Calculated properties

1. silicon, interstitial Tc, charge -1, spin 1, about Td symmetry, nucleus: Si with 4 Si at 2.35 to 2.38 Å and 1 Tc at 2.72 Å, 2.72 Å from the atom with the most spin, mean of 6 alike: r2SCAN on HSE06 geometries (remark: sensitive to the k-mesh; the isotropic part lacks core polarization) isotropic HFCC of ²⁹Si 12.9 MHz, ²⁹Si dipolar hyperfine coupling T (A∥ = a_iso + 2T) -0.53 MHz
2. α-quartz silica [#154], H-Mg pair (Hᵢ–Mg_Si), charge 0, spin 1/2, about C1 symmetry, nucleus: Si with 4 O at 1.61 to 1.62 Å, 3.81 Å from the atom with the most spin: HSE (remark: the isotropic part lacks core polarization) isotropic HFCC of ²⁹Si 19.1 MHz, ²⁹Si dipolar hyperfine coupling T (A∥ = a_iso + 2T) -1.09 MHz
3. disilicon dinitride oxide [#36], substitutional Sb on the Si site, charge 0, spin 1/2, about C1 symmetry, nucleus: Si with 1 O at 1.64 Å and 3 N at 1.71 to 1.73 Å, 3.09 Å from the atom with the most spin: r2SCAN on HSE06 geometries (remark: the isotropic part lacks core polarization) isotropic HFCC of ²⁹Si 9.47 MHz, ²⁹Si dipolar hyperfine coupling T (A∥ = a_iso + 2T) -0.89 MHz
4. 4H-silicon carbide, O-O pair (Oᵢ–Oᵢ), 4H polytype, charge +1, spin 1/2, about Cs symmetry, nucleus: Si with 4 C at 1.81 to 1.89 Å, 1.81 Å from the atom with the most spin, mean of 2 alike: DD-PBE0 on HSE06 geometries (remark: this charge is never the stable one; the isotropic part lacks core polarization) isotropic HFCC of ²⁹Si 22.2 MHz, ²⁹Si dipolar hyperfine coupling T (A∥ = a_iso + 2T) 0.93 MHz
5. beta-silicon nitride [#176], substitutional Zn on the Si site, charge -1, spin 1/2, about Cs symmetry, nucleus: Si with 4 N at 1.65 to 1.77 Å, 3.5 Å from the atom with the most spin, mean of 2 alike: HSE (remark: the isotropic part lacks core polarization) isotropic HFCC of ²⁹Si 3.73 MHz, ²⁹Si dipolar hyperfine coupling T (A∥ = a_iso + 2T) -0.39 MHz